Simulation summary

## oxygen vacancy in amorphous indium–gallium–zinc oxide (In:Ga:Zn atomic ratio 1:2:1), mean over 4 sites with 1 In + 1 Ga + 1 Zn around the O site, Fermi level at the conduction band minimum, against ½O2
DFT-HSE06 results
remark: a learned potential made the glass; not checked against measurements
formation energy at charge +2: 4.49 eV

## CH3CHCH adsorbed on the Si-terminated Mo3Si(110) surface
rev-vdW-DF2 results
remark: this method missed its lab check
formation energy relative to CH4(g) and H2(g): 2.24 eV

## CH2CHC adsorbed on the Si-terminated TiSi(210) surface (b < c < a)
optB88-vdW//rev-vdW-DF2 results
remark: the same calculation in rev-vdW-DF2 missed its lab check
formation energy relative to CH4(g) and H2(g): 2.96 eV

## SiClI2 adsorbed on Si-terminated CoSi2(111)
rev-vdW-DF2 results
remark: this method missed its lab check
formation energy ΔE_f with respect to gaseous HCl, SiH4, HI and H2: -3.47 eV

## adsorbed Mo(C6H6) on Si-terminated tetragonal MoSi2(112)
RPBE//rev-vdW-DF2 results
remark: the same calculation in rev-vdW-DF2 missed its lab check
formation energy relative to Mo(s), CH4(g) and H2(g): 6.07 eV

## an interstitial N2 molecule in amorphous In-Ga oxide (In:Ga = 2:1), at a site beside a void where it rests at charge 0 as an N2 molecule, with N bonded to no metal, and N bonded to In at 2.35 Å, Fermi level at the conduction band minimum, against N2 gas
DFT-HSE06 results
remark: a learned potential made the glass; not checked against measurements; without dispersion; one site in one model
formation energy at charge 0: 1.49 eV

## Ir(MeCp) adsorbed on Ir(211)
rev-vdW-DF2 results
remark: this method missed its lab check
formation energy relative to Ir(s), CH4(g) and H2(g): 4.08 eV

## CH3C(O)O/Cu(111)
RPBE//rev-vdW-DF2 results
remark: the same calculation in rev-vdW-DF2 missed its lab check
formation energy w.r.t. CH4(g) + H2O(g) + H2(g): 2.70 eV

## fluorine-on-oxygen substitutional defect in InGaZnO4 (amorphous), at an O site originally bonded to Ga at 1.84 Å, Zn at 1.96 Å, In at 2.19 Å, Fermi level at the conduction band minimum, against ½F2 and ½O2
HSE06 (relaxed in HSE06) results
remark: a learned potential made the glass; not checked against measurements; one site in one model
formation energy at charge +1: -0.96 eV
formation energy at charge -1: 1.52 eV

## CH3CHOH adsorbed on Mo(110) precovered with 1.8 CH2CHCHCH2 per nm², 1.12 nm² cell
rev-vdW-DF2 results
remark: this method missed its lab check on clean surfaces
formation energy w.r.t. CH4(g) + H2O(g) + H2(g): 1.22 eV
E_ads − E_ads(clean surface), positive if weaker: 0.24 eV

## AlH2/Ru(0001)
optB88-vdW//rev-vdW-DF2 results
remark: the same calculation in rev-vdW-DF2 missed its lab check
formation energy with respect to solid Al and gas-phase H2: -1.77 eV

## BBB/Rh(111)
optB88-vdW//rev-vdW-DF2 results
remark: the same calculation in rev-vdW-DF2 missed its lab check
formation energy relative to BH3(g) and H2(g): -3.38 eV

## F on O's site in amorphous In-Ga-Zn oxide (In:Ga:Zn = 1:1:2), at an O site originally bonded to Ga at 1.92 Å, Zn at 1.94 Å, Zn at 2.03 Å, In at 2.20 Å, Fermi level at the conduction band minimum, against ½F2 and ½O2
HSE06 (relaxed in HSE06) results
remark: a learned potential made the glass; not checked against measurements; one site in one model
formation energy at charge +1: -0.58 eV

## interstitial H atom close to the interface of HfO2/SiO2 with Si0.75Ge0.25(001) pseudomorphically strained to Si, 1.6 Å into the amorphous SiO2 from interface 1, the upper (001) face of Si0.75Ge0.25 against SiO2, bonded to 1 O at charge +1, bonded to 1 Si at charge -1, Fermi level at the VBM of Si0.75Ge0.25, against H2 molecules
DFT-r2SCAN results
remark: one site in one model; a lower state of another sort isn't counted; not checked against measurements
formation energy of the defect with charge q = 0: 2.32 eV

## vacant O site near the interface of SiO2 on Si3N4, 0.4 Å into the amorphous SiO2 from interface 1, at a site bonded to 2 Si, Fermi level at the VBM of amorphous Si3N4, against O2 molecules
DFT-r2SCAN results
remark: one site in one model; the carrier is trapped on other atoms nearby; not checked against measurements
formation energy of the defect with charge q = -1: 7.88 eV
formation energy of the defect with charge q = -2: 11.06 eV

## OH/W(110)
rev-vdW-DF2 results
remark: this method missed its lab check
formation energy relative to H2O(g) and H2(g): -1.31 eV

## TiNI3 on the mixed nitrogen/titanium-terminated TiN (100) surface
RPBE//rev-vdW-DF2 results
remark: the same calculation in rev-vdW-DF2 missed its lab check
formation energy relative to Ti(s), HI(g), NH3(g) and H2(g): -4.71 eV

## O vacancy near the interface of amorphous HfO2 on one-layer WS2, 6.1 Å into the amorphous HfO2 from interface 1, at a site bonded to 3 Hf, Fermi level at the VBM of monolayer WS2, against O2 molecules
r2SCAN+rVV10 results
remark: one site in one model; includes a wider rearrangement of the stack; not converged with the cell's size; a lower structure may be missing; not checked against measurements
formation energy of the defect with charge q = +2: 2.04 eV

## CH3C(O)CHC(CH2)O on the mixed aluminum/cobalt-terminated CoAl (110) surface
r2SCAN+rVV10//rev-vdW-DF2 results
remark: the same calculation in rev-vdW-DF2 missed its lab check; the slab's lower magnetic state isn't used
formation energy w.r.t. CH4(g) + H2O(g) + H2(g): 4.36 eV

## SiH2OCH(CH2N(CH3)2)(CH3) adsorbed on Ni-terminated δ-Ni2Si(100) (axes b < a < c)
RPBE//rev-vdW-DF2 results
remark: the same calculation in rev-vdW-DF2 missed its lab check
ΔE_f (references: CH4(g), NH3(g), H2O(g), SiH4(g), H2(g)): 3.95 eV

## c-C(CH2CH3)CH2CH2CH2CH2 on IrAl(110) with mixed Al/Ir termination
r2SCAN+rVV10//rev-vdW-DF2 results
remark: the same calculation in rev-vdW-DF2 missed its lab check
formation energy relative to CH4(g) and H2(g): 5.38 eV

## CH2C adsorbed on the Si-terminated NiSi2(111) surface
rev-vdW-DF2 results
remark: this method missed its lab check
formation energy relative to CH4(g) and H2(g): 2.79 eV

## surface-bound B2 on IrSi (011) in the b < a < c axis setting, Si-terminated
optB88-vdW//rev-vdW-DF2 results
remark: the same calculation in rev-vdW-DF2 missed its lab check
formation energy relative to BH3(g) and H2(g): -0.92 eV

## P adsorbed on the Al-terminated γ-TiAl(110) surface
r2SCAN+rVV10//rev-vdW-DF2 results
remark: the same calculation in rev-vdW-DF2 missed its lab check; the slab's lower magnetic state isn't used
formation energy relative to PH3(g) and H2(g): -1.53 eV

## one N atom replacing one O atom in amorphous In-Ga-Zn oxide (In:Ga:Zn atomic ratio 2:1:3), at an O site originally bonded to Ga at 1.86 Å, Zn at 1.99 Å, Zn at 2.07 Å, In at 2.24 Å, Fermi level at the conduction band minimum, against ½N2 and ½O2
DFT-r2SCAN results
remark: a learned potential made the glass; not checked against measurements, and a related check on crystals missed; one site in one model
formation energy at charge +1: 5.62 eV
formation energy at charge -1: 3.54 eV

## adsorbed HCO on Si-terminated C54-TiSi2(111)
RPBE//rev-vdW-DF2 results
remark: the same calculation in rev-vdW-DF2 missed its lab check; some starts fell apart, so it may be short-lived
formation energy w.r.t. CH4(g) + H2O(g) + H2(g): 2.03 eV

## ring fragment cyclo[CCHCHCHCHCH] adsorbed on the Al-terminated RuAl(100) facet
RPBE//rev-vdW-DF2 results
remark: the same calculation in rev-vdW-DF2 missed its lab check
formation energy relative to CH4(g) and H2(g): 7.24 eV

## Mo(N(CH3)2)4(NH) adsorbed on Mo/N-terminated β-Mo2N(001)
r2SCAN+rVV10//rev-vdW-DF2 results
remark: the same calculation in rev-vdW-DF2 missed its lab check
formation energy relative to Mo(s), CH4(g), NH3(g) and H2(g): 4.46 eV

## CH3CH on the mixed aluminum/nickel-terminated NiAl (110) surface
rev-vdW-DF2 results
remark: this method missed its lab check
formation energy relative to CH4(g) and H2(g): 2.15 eV

## CH2 on the mixed cobalt/silicon-terminated CoSi (100) surface
r2SCAN+rVV10//rev-vdW-DF2 results
remark: the same calculation in rev-vdW-DF2 missed its lab check; the slab's lower magnetic state isn't used
formation energy relative to CH4(g) and H2(g): 0.89 eV

## adsorbed W(CH3)5 on Si-terminated tetragonal WSi2(112)
r2SCAN+rVV10//rev-vdW-DF2 results
remark: the same calculation in rev-vdW-DF2 missed its lab check
formation energy relative to W(s), CH4(g) and H2(g): 5.17 eV

## oxygen vacancy near the a-Al2O3/a-InGaZn4O7 interface, 3.8 Å into the amorphous InGaZn4O7 from interface 2, at a site bonded to 1 Ga + 1 In + 1 Zn, Fermi level at the VBM of amorphous InGaZn4O7, against O2 molecules
DFT-HSE06 results
remark: one site in one model; the defect moves or rebonds away from this site; a nearby site is lower; a lower state of another sort isn't counted; not converged with the cell's size; a lower structure may be missing; not checked against measurements
formation energy of the defect with charge q = +2: 0.29 eV